First-principles data

1. cubic Y2O3 in Ia-3, Cu on Y's site, charge -1, spin 1/2, on the Y site with 6 O at a mean 2.28 Å, about C1 symmetry, nucleus: Y with 6 O at 2.24 to 2.33 Å, 3.57 Å from the atom with the most spin: DD-PBE0 on HSE06 geometries (remark: hardly checked against measurements for such a metal; the isotropic part lacks core polarization) ⁸⁹Y isotropic hyperfine coupling constant -0.98 MHz, anisotropic ⁸⁹Y hyperfine parameter b (A∥ = a + 2b) -0.17 MHz